Calculated properties

LAK run on ordered Hf0.5Zr0.5H2 (space group P4/mmm) (remark: doubtful: it includes the strain energy of another functional's geometry) finished: excess enthalpy over a mechanical mixture of I4/mmm ZrH2 and I4/mmm HfH2 = -1.714 meV per atom